| compound | symmetry | case | functional | remark | result |
|---|---|---|---|---|---|
| nickel monoaluminide | Pm-3m | vacancy-mediated migration of Ru, on Ni's site, paired with a vacancy of Ni, rich limits set by the pure elements or spontaneous vacancies, ignoring other compounds | PBEsol on r2SCAN geometries | the same calculation in r2SCAN missed its lab check; diffusion in real samples may be far faster | diffusion activation energy at the equilibrium vacancy concentration under Ni-rich conditions 4.51 eV; diffusion activation energy at the equilibrium vacancy concentration under Al-rich conditions 3.39 eV |
| ditantalum carbide | P-3m1 | vacancy-mediated migration of Si, on Ta's site, paired with a vacancy of Ta, rich limits set by the pure elements or spontaneous vacancies, ignoring other compounds | optB86b-vdW on r2SCAN geometries | the same calculation in r2SCAN missed its lab check; diffusion in real samples may be far faster | diffusion activation energy at the equilibrium vacancy concentration under Ta-rich conditions 7.99 eV; diffusion activation energy at the equilibrium vacancy concentration under C-rich conditions 6.99 eV |
| tungsten monocarbide | P-6m2 | vacancy-mediated migration of Li, on W's site, paired with a vacancy of W, rich limits set by the pure elements or spontaneous vacancies, ignoring other compounds | optB86b-vdW on r2SCAN geometries | the same calculation in r2SCAN missed its lab check; diffusion in real samples may be far faster | diffusion activation energy at the equilibrium vacancy concentration under W-rich conditions 8.99 eV; diffusion activation energy at the equilibrium vacancy concentration under C-rich conditions 8.50 eV |
| hafnium mononitride | Fm-3m | vacancy-mediated migration of Mn, on N's site, paired with a vacancy of N, rich limits set by the pure elements or spontaneous vacancies, ignoring other compounds | optB86b-vdW on r2SCAN geometries | the same calculation in r2SCAN missed its lab check; diffusion in real samples may be far faster | diffusion activation energy at the equilibrium vacancy concentration under Hf-rich conditions 2.36 eV; diffusion activation energy at the equilibrium vacancy concentration under N-rich conditions 4.02 eV |
| tantalum heminitride | P-31m | vacancy-mediated migration of Li, on Ta's site, paired with a vacancy of Ta, rich limits set by the pure elements or spontaneous vacancies, ignoring other compounds | PBEsol on r2SCAN geometries | the same calculation in r2SCAN missed its lab check; diffusion in real samples may be far faster | diffusion activation energy at the equilibrium vacancy concentration under Ta-rich conditions 6.07 eV; diffusion activation energy at the equilibrium vacancy concentration under N-rich conditions 4.48 eV |
| ruthenium monoaluminide | Pm-3m | vacancy-mediated migration of Ni, on Ru's site, paired with a vacancy of Ru, rich limits set by the pure elements or spontaneous vacancies, ignoring other compounds | PBEsol on r2SCAN geometries | the same calculation in r2SCAN missed its lab check; diffusion in real samples may be far faster | diffusion activation energy at the equilibrium vacancy concentration under Ru-rich conditions 4.11 eV; diffusion activation energy at the equilibrium vacancy concentration under Al-rich conditions 2.86 eV |
| zirconium mononitride | Fm-3m | vacancy-mediated migration of Si, on Zr's site, paired with a vacancy of Zr, rich limits set by the pure elements or spontaneous vacancies, ignoring other compounds | RPBE on r2SCAN geometries | the same calculation in r2SCAN missed its lab check; diffusion in real samples may be far faster | diffusion activation energy at the equilibrium vacancy concentration under Zr-rich conditions 5.23 eV; diffusion activation energy at the equilibrium vacancy concentration under N-rich conditions 3.26 eV |
| molybdenum | Im-3m | vacancy-mediated migration of Hf, on Mo's site, paired with a vacancy of Mo | r2SCAN meta-GGA | this method missed its lab check on differences between solutes | activation energy of diffusion with equilibrium vacancies 4.44 eV; Q at fixed vacancy concentration 1.33 eV |
| TiN | Fm-3m | Mn migration by the vacancy mechanism, on N's site, paired with a vacancy of N, rich limits set by the pure elements or spontaneous vacancies, ignoring other compounds | RPBE on r2SCAN geometries | the same calculation in r2SCAN missed its lab check; diffusion in real samples may be far faster | diffusion activation energy at the equilibrium vacancy concentration under Ti-rich conditions 2.00 eV; diffusion activation energy at the equilibrium vacancy concentration under N-rich conditions 3.77 eV |
| NiSi | Pnma | Cu migration by the vacancy mechanism, on Si's site, paired with a vacancy of Si, axes b < a < c, rich limits set by the pure elements or spontaneous vacancies, ignoring other compounds | PBEsol on r2SCAN geometries | the same calculation in r2SCAN missed its lab check; diffusion in real samples may be far faster | diffusion activation energy at the equilibrium vacancy concentration under Ni-rich conditions 2.23 eV; diffusion activation energy at the equilibrium vacancy concentration under Si-rich conditions 3.41 eV |
| ruthenium metal | P63/mmc | vacancy-mediated migration of Al, on Ru's site, paired with a vacancy of Ru | PBEsol on r2SCAN geometries | the same calculation in r2SCAN missed its lab check on differences between solutes | activation energy of diffusion with equilibrium vacancies 4.98 eV; Q at fixed vacancy concentration 1.94 eV |
| dititanium nitride | P42/mnm | vacancy-mediated migration of Pt, on Ti's site, paired with a vacancy of Ti, rich limits set by the pure elements or spontaneous vacancies, ignoring other compounds | optB86b-vdW on r2SCAN geometries | the same calculation in r2SCAN missed its lab check; diffusion in real samples may be far faster | diffusion activation energy at the equilibrium vacancy concentration under Ti-rich conditions 5.49 eV; diffusion activation energy at the equilibrium vacancy concentration under N-rich conditions 3.32 eV |
| Al3Sc | Pm-3m | Zn migration by the vacancy mechanism, on Al's site, paired with a vacancy of Al, rich limits set by the pure elements or spontaneous vacancies, ignoring other compounds | PBEsol on r2SCAN geometries | the same calculation in r2SCAN missed its lab check; diffusion in real samples may be far faster | diffusion activation energy at the equilibrium vacancy concentration under Al-rich conditions 2.62 eV; diffusion activation energy at the equilibrium vacancy concentration under Sc-rich conditions 1.99 eV |
| tungsten silicide | I4/mmm | vacancy-mediated migration of Au, on W's site, paired with a vacancy of W, rich limits set by the pure elements or spontaneous vacancies, ignoring other compounds | RPBE on r2SCAN geometries | the same calculation in r2SCAN missed its lab check; may not be converged with the cell's size; an upper bound; diffusion in real samples may be far faster | diffusion activation energy at the equilibrium vacancy concentration under W-rich conditions 8.82 eV; diffusion activation energy at the equilibrium vacancy concentration under Si-rich conditions 7.91 eV |
| moly disilicide | I4/mmm | vacancy-mediated migration of Sn, on Si's site, paired with a vacancy of Si, rich limits set by the pure elements or spontaneous vacancies, ignoring other compounds | PBEsol on r2SCAN geometries | the same calculation in r2SCAN missed its lab check; may not be converged with the cell's size; diffusion in real samples may be far faster | diffusion activation energy at the equilibrium vacancy concentration under Mo-rich conditions 2.04 eV; diffusion activation energy at the equilibrium vacancy concentration under Si-rich conditions 2.94 eV |
| CoSi2 | Fm-3m | Ag migration by the vacancy mechanism, on Co's site, paired with a vacancy of Co, rich limits set by the pure elements or spontaneous vacancies, ignoring other compounds | r2SCAN meta-GGA | this method missed its lab check; an upper bound; diffusion in real samples may be far faster | diffusion activation energy at the equilibrium vacancy concentration under Co-rich conditions 4.36 eV; diffusion activation energy at the equilibrium vacancy concentration under Si-rich conditions 3.13 eV |
| TiAlN2 | I41/amd | Sn migration by the vacancy mechanism, an ordered alloy, on N's site, paired with a vacancy of N | PBEsol on r2SCAN geometries | the same calculation in r2SCAN missed its lab check; diffusion in real samples may be far faster | activation energy of diffusion with equilibrium vacancies, referenced to N2 5.96 eV |
| niobium metal | Im-3m | migration of the Nb vacancy, self-diffusion | PBEsol on r2SCAN geometries | - | activation energy of diffusion with equilibrium vacancies 3.43 eV |
| iridium | Fm-3m | vacancy-mediated migration of Ti, on Ir's site, paired with a vacancy of Ir | PBEsol on r2SCAN geometries | the same calculation in r2SCAN missed its lab check on differences between solutes; a lower, disordered structure isn't counted | activation energy of diffusion with equilibrium vacancies 4.79 eV; Q at fixed vacancy concentration 2.95 eV |
| tantalum mononitride | P-6m2 | vacancy-mediated migration of Ru, on N's site, paired with a vacancy of N, rich limits set by the pure elements or spontaneous vacancies, ignoring other compounds | PBEsol on r2SCAN geometries | the same calculation in r2SCAN missed its lab check; may not be converged with the cell's size; diffusion in real samples may be far faster | diffusion activation energy at the equilibrium vacancy concentration under Ta-rich conditions 3.86 eV; diffusion activation energy at the equilibrium vacancy concentration under N-rich conditions 6.52 eV |
| Ti2AlC | P63/mmc | vacancy-mediated migration of Cu, on Al's site, paired with a vacancy of Al | r2SCAN meta-GGA | this method missed its lab check; diffusion in real samples may be far faster | Q with thermal equilibrium vacancies (relative to bulk Al) 3.85 eV |
| Mo2C | Pbcn | Al migration by the vacancy mechanism, on Mo's site, paired with a vacancy of Mo, axes a < c < b, rich limits set by the pure elements or spontaneous vacancies, ignoring other compounds | optB86b-vdW on r2SCAN geometries | the same calculation in r2SCAN missed its lab check; diffusion in real samples may be far faster | diffusion activation energy at the equilibrium vacancy concentration under Mo-rich conditions 5.27 eV; diffusion activation energy at the equilibrium vacancy concentration under C-rich conditions 4.99 eV |
| zirconium | P63/mmc | migration of the Zr vacancy, self-diffusion | PBEsol on r2SCAN geometries | - | activation energy of diffusion with equilibrium vacancies 2.67 eV |
| Nb4N3 | I4/mmm | vacancy-mediated migration of Ru, on Nb's site, paired with a vacancy of Nb, rich limits set by the pure elements or spontaneous vacancies, ignoring other compounds | r2SCAN meta-GGA | this method missed its lab check; diffusion in real samples may be far faster | diffusion activation energy at the equilibrium vacancy concentration under Nb-rich conditions 4.76 eV; diffusion activation energy at the equilibrium vacancy concentration under N-rich conditions 3.13 eV |
| tantalum monocarbide | Fm-3m | vacancy-mediated migration of Cu, on Ta's site, paired with a vacancy of Ta, rich limits set by the pure elements or spontaneous vacancies, ignoring other compounds | optB86b-vdW on r2SCAN geometries | the same calculation in r2SCAN missed its lab check; diffusion in real samples may be far faster | diffusion activation energy at the equilibrium vacancy concentration under Ta-rich conditions 7.34 eV; diffusion activation energy at the equilibrium vacancy concentration under C-rich conditions 6.74 eV |
| rhenium | P63/mmc | vacancy-mediated migration of Ti, on Re's site, paired with a vacancy of Re | optB86b-vdW on r2SCAN geometries | the same calculation in r2SCAN missed its lab check on differences between solutes | activation energy of diffusion with equilibrium vacancies 4.76 eV; Q at fixed vacancy concentration 1.43 eV |
| RuTi | Pm-3m | vacancy-mediated migration of W, on Ti's site, paired with a vacancy of Ti, rich limits set by the pure elements or spontaneous vacancies, ignoring other compounds | RPBE on r2SCAN geometries | the same calculation in r2SCAN missed its lab check; diffusion in real samples may be far faster | diffusion activation energy at the equilibrium vacancy concentration under Ru-rich conditions 5.15 eV; diffusion activation energy at the equilibrium vacancy concentration under Ti-rich conditions 6.63 eV |
| TiAl3 | I4/mmm | Ge migration by the vacancy mechanism, on Al's site, paired with a vacancy of Al, rich limits set by the pure elements or spontaneous vacancies, ignoring other compounds | r2SCAN meta-GGA | this method missed its lab check; an upper bound; diffusion in real samples may be far faster | diffusion activation energy at the equilibrium vacancy concentration under Ti-rich conditions 2.93 eV; diffusion activation energy at the equilibrium vacancy concentration under Al-rich conditions 3.51 eV |
| tantalum disilicide | P6222 | vacancy-mediated migration of Pt, on Ta's site, paired with a vacancy of Ta, rich limits set by the pure elements or spontaneous vacancies, ignoring other compounds | optB86b-vdW on r2SCAN geometries | the same calculation in r2SCAN missed its lab check; an upper bound; diffusion in real samples may be far faster | diffusion activation energy at the equilibrium vacancy concentration under Ta-rich conditions 8.25 eV; diffusion activation energy at the equilibrium vacancy concentration under Si-rich conditions 6.89 eV |
| Os | P63/mmc | Ru migration by the vacancy mechanism, on Os's site, paired with a vacancy of Os | r2SCAN meta-GGA | this method missed its lab check on differences between solutes | activation energy of diffusion with equilibrium vacancies 6.45 eV; Q at fixed vacancy concentration 3.18 eV |
| zirconium monocarbide | Fm-3m | vacancy-mediated migration of Ru, on C's site, paired with a vacancy of C, rich limits set by the pure elements or spontaneous vacancies, ignoring other compounds | r2SCAN meta-GGA | this method missed its lab check; diffusion in real samples may be far faster | diffusion activation energy at the equilibrium vacancy concentration under Zr-rich conditions 1.78 eV; diffusion activation energy at the equilibrium vacancy concentration under C-rich conditions 2.92 eV |
| Ta2AlC | P63/mmc | W migration by the vacancy mechanism, on Al's site, paired with a vacancy of Al | r2SCAN meta-GGA | this method missed its lab check; diffusion in real samples may be far faster | Q with thermal equilibrium vacancies (relative to bulk Al) 4.45 eV |